Compound, System, Theory, Remark, Bond length Cl-Al [Å], Hydrogen-bond length from H to its acceptor (accepted from O) [Å], Height above the adsorbate-free surface's top heavy atom [Å]
hydroxylated anatase TiO₂ (001) facet with 4.7 singly coordinated OH groups per nm², "Cl atom (bonded to Al; accepting an H bond from O; one of 3 alike) of intact adsorbed AlCl3, surface concentration Γ = 0.78 nm⁻²", r²SCAN+rVV10, the real surface's full reconstruction is left out, 2.13, 2.27, 2.0